First-principles data

Calculations on one impact of a neutral 25 eV Ne atom on MoS2 (monolayer) (normally incident, aimed 1.44 Å from one top-layer S atom and 1.89 Å from another, substrate temperature 0 K, depths relative to the highest substrate atom, negative above it) with r2SCAN molecular dynamics (remark: one trajectory, not a mean) yield a change in potential energy ΔU at t = 0.8 fs of 0.00 eV, a change in potential energy ΔU at t = 5 fs of 0.14 eV, a change in potential energy ΔU at t = 9.3 fs of 1.15 eV, a change in potential energy ΔU at t = 13.7 fs of 4.66 eV, a change in potential energy ΔU at t = 16.6 fs of 7.52 eV and a change in potential energy ΔU at t = 18.7 fs of 8.91 eV. Calculations on the Zn-La pair (Zn_Al–La_Al) in alpha-Al2O3 (ground-state structure at each charge state q) with r2SCAN meta-GGA (remark: the supercell may bias an open shell's anisotropy; not checked against measurements) yield a lowest eigenvalue of the elastic dipole tensor in charge state 0 (positive for lattice expansion) of 25.3 eV, an intermediate eigenvalue of the elastic dipole tensor in charge state 0 (positive for lattice expansion) of 37.2 eV and a maximum eigenvalue of the elastic dipole tensor P_ij for q = 0 (positive = expansive) of 44.5 eV. Calculations on a shorted capacitor of polar (Pca21) Hf0.5Zr0.5O2 (001) between O-ended IrO2(100) electrodes (8 cation planes thick, ordered alloy, rutile IrO2 strained to fit the film, abrupt single-domain model, polarization counted from cubic fluorite, with 1/2 O removed and 1/2 F added for each outermost cation at its top interface, polarized toward the top interface) with PBEsol on r2SCAN+rVV10 geometries (remark: the same calculation in HSE06 missed its lab check; an electrode reconstructed; the film became distorted at an interface) yield an electron Schottky barrier height with polarization pointing away from the interface of 3.16 eV, a Schottky barrier for electrons Φ_Bn (P toward the contact) of 1.55 eV, a φ_Bp at the interface where P points from the electrode into the film of 0.87 eV and a hole SBH at the interface on the head side of the polarization vector of 2.48 eV. Calculations on interstitial N (N_i) diffusion in cuprite Cu2O (path: the lowest for long-range travel, charge +1) with DD-r2SCAN (remark: a rival form or path lies close; not checked against measurements) yield an activation volume for migration (positive when the barrier increases with pressure) of -4.8 Å3. Calculations on the N dopant at the O site of amorphous Ga-Zn-O with cation ratio Ga:Zn = 2:1 (O site, first coordination shell in the undefected structure: 2 Ga (1.82, 1.95 Å) + 1 Zn (1.98 Å)) with HSE06 (relaxed in HSE06) (remark: a learned potential made the glass; not checked against measurements, and a related check on crystals missed; the RPA puts such levels lower in energy; one site in one model) yield a trap depth E_c − E_t (−/+) of 0.90 eV. Calculations on Si at the Σ5 (001) twist grain boundary in fcc Al (substituting for Al, 1.25 solute atoms per nm²) with LAK + Landauer transport (remark: the same calculation in r2SCAN missed its lab check on pure metals' clean boundaries; the solute changed the boundary's structure; may not be converged) yield an added area-specific resistance vs. the undoped boundary of 0.011 fΩ m², a specific resistance of 0.314 fΩ m², a mean electron reflection probability of 31.1 % and a Landauer conductance divided by cross-sectional area of 0.9913 ×10¹⁵ S/m². Calculations on an O atom (bonded to 3 In and 1 Ga at 1.83 to 2.64 Å) in non-crystalline In–Ga–Zn oxide with [In]:[Ga]:[Zn] = 3:2:1 (pristine structure from quench run 3) with HSE06 on r2SCAN geometries (remark: such values missed their lab check; a learned potential made the glass) yield a ¹⁷O QCC (C_Q) of 3.06 MHz. Calculations on N on O's site next to Sr on Hf's site in HfZrO4 (space group Pc) (polar orthorhombic phase, Hf and Zr in alternate (001) planes, charge -1, on the O site with 2 Hf at 2.12 to 2.24 Å and 2 Zr at 2.15 to 2.26 Å, atom: N with 1 O at 1.53 Å, 1 Hf at 2.12 Å, 2 Zr at 2.12 to 2.37 Å and 1 Sr at 2.53 Å, part of the defect) with PBEsol ΔSCF on r2SCAN geometries (remark: such values missed their lab check) yield a N 1s core-level shift with respect to N_O in the -1 charge state of 2.66 eV.